Computed values

Li$_{2}$CoCrO$_{4}$ (No. 12), [001] axis strained by +1.5%, remaining dimensions unchanged | DFT-PBEsol | average nearest-neighbor distance ⟨d$_{NN}$⟩: 1.967 Å | minimum distance from O to its nearest neighbors: 1.925 Å | maximum first-shell O–neighbour separation r$_{max}$: 2.189 Å
Bi$_{2}$Sb$_{2}$SeTe$_{5}$ (No. 8), +3% [100]/[010] shear strain | r2SCAN+D3(BJ) | average nearest-neighbor distance ⟨d$_{NN}$⟩: 3.009 Å | minimum distance from Te to its nearest neighbors: 2.974 Å | maximum first-shell Te–neighbour separation r$_{max}$: 3.240 Å
HfZr$_{4}$Se$_{5}$Te$_{5}$ (No. 156), same cell size and shape as HfTi$_{4}$Se$_{5}$Te$_{5}$ | r2SCAN+rVV10 | average nearest-neighbor distance ⟨d$_{NN}$⟩: 2.735 Å | average Zr-site bond length (6 nearest neighbors): 2.740 Å
W3Se3S2Te (Cm), +6.75% shear strain between [100] and [010] | HSE06+D3 | average nearest-neighbor distance ⟨d$_{NN}$⟩: 2.448 Å | minimum distance from Se to its nearest neighbors: 2.486 Å | maximum first-shell Se–neighbour separation r$_{max}$: 2.556 Å
CoPtNi$_{3}$Al$_{3}$ (No. 38), ε$_{biax}$ = +1.5% in the (010) plane, all other strains zero | DFT-r2SCAN | average nearest-neighbor distance ⟨d$_{NN}$⟩: 2.480 Å | minimum distance from Al to its nearest neighbors: 2.440 Å | maximum first-shell Al–neighbour separation r$_{max}$: 2.826 Å
FeCu$_{2}$ (No. 11), +4.5% [100]/[010] shear strain | DFT-PBEsol (remark: not the ground state) | average nearest-neighbor distance ⟨d$_{NN}$⟩: 2.475 Å | minimum distance from Cu to its nearest neighbors: 2.480 Å | maximum first-shell Cu–neighbour separation r$_{max}$: 2.615 Å
Ru$_{2}$TaVO$_{8}$ (No. 44), ε$_{biax}$ = +2.4% in the (010) plane, all other strains zero | DFT-r2SCAN | average nearest-neighbor distance ⟨d$_{NN}$⟩: 1.947 Å | minimum distance from V to its nearest neighbors: 1.840 Å | maximum first-shell V–neighbour separation r$_{max}$: 2.095 Å
Pb$_{3}$ZnSTe$_{3}$ (No. 160), same cell size and shape as Cd$_{3}$ZnSTe$_{3}$ | DFT-r2SCAN (remark: doubtful: a control may not isolate what it is meant to, or may not be quite as described) | average nearest-neighbor distance ⟨d$_{NN}$⟩: 2.771 Å | average Pb-site bond length (4 nearest neighbors): 2.956 Å